Calculated properties

formula, space group, system, theory, remark, result
TiSi₂C₃, Cm, "neutral Ti monovacancy (site 2 of 2), pure-element reservoirs, 48-atom supercell", HSE06 hybrid DFT, -, defect formation energy 6.81 eV
2H-CrS₂, P6₃/mmc, "neutral S interstitial, 24-atom cell, Cr-rich growth conditions", rVV10, -, defect formation energy 3.05 eV
NaLiMn2Cl6, R3, -, r2SCAN+rVV10, -, volume 21.4 Å³/atom
FeCo₃Pd₂, P-3m1, "(10-10) slab, film thickness 4.5 Å", DFT (PBEsol), -, surface energy 2.15 J/m2
CaBi₂O₄, C2/m, "(001) slab, film thickness 12.2 Å", vdW-DF-C09, -, surface energy 0.46 J/m2
Ba₂Au₃Ga₄Ge, C222, "Si substituting for Ga (site 2 of 3), 1/12 substitution", HSE06 hybrid DFT, doubtful: it includes the strain energy of another functional's geometry, substitution energy 0.36 eV
Ta₅NbC₃Se₆, Cm, -, r2SCAN+D3(BJ), -, mean distance from Nb to its 3 nearest neighbours 2.255 Å; mean distance from Ta to its 3 nearest neighbours 2.232 Å
Ti₃WSi₈, C222, "neutral Si monovacancy (next to 9 Si, 4 Ti and 1 W), supercell of 24 atoms", GAM, -, density of states within about 0.4 eV of the Fermi level 0.385 states/eV per atom
LiAgSO₄, I-4, -, DFT (PBEsol), -, shear modulus (Hill average) 11.60 GPa; Young's modulus (Hill average) 32.27 GPa; elastic constant C11 65.15 GPa; elastic constant C12 37.12 GPa; elastic constant C13 44.94 GPa
α-MoB₂, P6/mmm, "Br substituting for B, 1/16 substitution", HSE06 hybrid DFT, -, substitution energy 6.29 eV
LiTaO₃, P-1, "F substituting for O (site 2 of 3), 1/18 substitution", DFT (PBEsol), -, net spin moment of the cell 1 μB; largest spin moment on one atom 0.193 μB
BaPtGaSnGe, Aem2, -, HSE06 hybrid DFT, -, volume 23.4 Å³/atom